amorphous multicomponent oxide with In, Ga and Zn cations in a mole ratio of 1:2:1, In atom (with a share of the trapped electrons; neighbours O at 2.20, 2.31, 2.38 and 2.39 Å; nearest metal Zn at 2.74 Å; 3.99 Å from the defect) at interstitial H (charge -1; as a hydroxyl; nearest metals Zn at 2.5 Å, Ga at 2.5 Å, Ga at 2.6 Å, Zn at 2.9 Å and Ga at 3.1 Å) by DFT-r2SCAN (remark: not checked against measurements; a learned potential made the glass; it may ionize in a larger cell; metals trap two of the electrons, and in HSE06 such forms are almost never as stable as charge +1; includes a lasting rearrangement of the glass; without the cell's charged background, about 0.2 eV higher per unit of positive charge; with the core hole its sign may differ) => initial-state chemical shift of the In 1s binding energy from its mean in the defect-free film 0.00 eV, defect-induced initial-state shift in the In 1s binding energy of the same atom -0.16 eV
indium gallium oxide (amorphous, 1 In per 1 Ga), Ga atom (bonded to 4 O at 1.81 to 1.89 Å), non-defective cell, melt-quench realization 5 by LAK on r2SCAN geometries (remark: such values missed their lab check; a learned potential made the glass) => ⁷¹Ga quadrupole coupling constant (C_Q) 21.3 MHz
aniline adsorbed on Ge(110), with one H on each top Ge atom, adsorbed without dissociation, 0.74/nm² by HSE06-D3//r2SCAN+rVV10 (remark: not checked against measurements) => adsorbate binding energy E_b (more negative = stronger binding) -0.58 eV
interstitial O₂ in amorphous InGaZnO_x (In:Ga:Zn = 5:1:3), mean over sites beside voids by DFT-r2SCAN (remark: a learned potential made the glass; not checked against measurements, and a related check on crystals missed) => defect correlation energy U_eff 0.40 eV
chlorine-doped CdTe (F-43m) with a dopant concentration of 4.5×10²⁰ atoms/cm³ (3.12% of the tellurium replaced), periodic doping, neutral charge state, lattice vectors held at pristine r2SCAN+rVV10 values, SOC off by LAK on r2SCAN geometries (remark: the same calculation in HSE06 missed its lab check; the Fermi level is uncertain; the sampled k-points may miss some valleys) => Fermi energy E_F above the valence-band maximum (VBM) 2.212 eV, energy upshift ΔE of the fundamental absorption edge 0.914 eV
amorphous In-Ga-Zn oxide (In:Ga:Zn = 2:3:1), H atom (neighbours Ga at 1.58 Å (which has 4 O), In at 2.26 Å (4 O); nearest O at 2.52 and 2.57 Å) at an O vacancy holding two H (charge +2; as one H on metal and a hydroxyl; the missing O was bonded to 2 In and 2 Ga; nearest metals Ga at 1.9 Å, Ga at 2.4 Å, In at 2.5 Å, In at 3.0 Å and In at 3.4 Å) by HSE06 on r2SCAN geometries (remark: such values missed their lab check, which had only other elements; a learned potential made the glass) => nuclear quadrupole coupling constant C_Q of ²H 0.074 MHz, η_Q 0.13
H₂* → 2H* step on Ru(0001) precovered with methylcyclopentadienyl (MeCp) at 2.5 per nm², in-plane cell area 1.59 nm² by rev-vdW-DF2 (remark: this method missed its lab check on clean surfaces' barriers) => E_a of the reverse step, with the products adsorbed apart as the reference 0.84 eV, apparent activation barrier, referenced to the gas-phase reactant -0.36 eV
an extra Zn atom in amorphous HfO2, charge 0, mean over cells' lowest sites by r2SCAN+rVV10 on r2SCAN geometries (remark: not checked against measurements; a learned potential made the glass; charge or spin leaves the guest in some cells; the glass settled further in some cells) => solution energy referenced to bulk Zn 1.61 eV, solution energy referenced to the isolated Zn atom -0.08 eV